Calculated properties

1. a-InGaZnO4 with OH coverage of 6.9 nm⁻², surface Ga atom (bonded to 4 O; 2.0 Å below the surface's top heavy atom; one of 2 alike): r2SCAN ΔSCF on r2SCAN+rVV10 geometries (remark: its lab check passed, but had no case like this; one small patch, and a learned potential made the glass; the surface is metastable, as it has a lower form; its calibration, in a metal, may not carry over) Ga 2p3/2 photoelectron peak position on a vacuum-referenced binding-energy scale calibrated with one experimental line 1121.90 eV
2. clean GaN(10-10), surface Ga atom (bonded to 3 N, and to Cl of the adsorbate; 0.2 Å below the adsorbate-free surface's top heavy atom) beside reacted SiMe3Cl (split into C2H6ClSi (on Ga and N) and CH3 (on Ga)), adsorbed at an areal density of 1.01/nm²: PBEsol ΔSCF on r2SCAN+rVV10 geometries (remark: its lab check passed, but had no case like this; its calibration, in a metal, may not carry over; other products may be lower) Ga 2p3/2 BE (vs. E_vac of the adsorbate-free surface, one-point calibration to experiment) 1121.92 eV